Calculated properties

Formula & Symmetry & Case & Theory & Result \\
\hline
In2Ga5P6Sb & R3m & ε_biax = +1.5% in the (0001) plane & HSE06 & cell volume per atom 23.6 Å^3/atom \\
BaHfPb2O6 & P4mm & - & r2SCANh & calculated bandgap 1.51 eV \\
AgInSe2 & R3m & - & r2SCAN & density of states N(E) averaged over approximately EF ± 0.4 eV 0.140 states/eV per atom \\
Eu2Ni3 & P-3m1 & - & PBEsol & bulk modulus K 39 GPa \\
Bi2LaGaO6 & R3 & - & MACE-MPA-0+D3(BJ) (machine-learned potential) & formation energy per atom -2.09 eV/atom \\
LaY2ScP4 & Imma & Imma configuration, 46% heteroatomic pairs & PBEsol & cell volume per atom 22.2 Å^3/atom \\
As4Se2S3 & C2/c & -1.2% strain applied along the [100] axis & rev-vdW-DF2 & strong optical absorption onset E_onset at 10 μm⁻¹ 1.405 eV; R at 589 nm 41.92 %; refractive index n (λ = 589 nm) 3.966; refractive index n (λ = 193 nm) 1.587; 193 nm extinction coefficient 1.859 \\
TiV5 & Cmmm & - & r2SCAN & cell volume per atom 13.9 Å^3/atom \\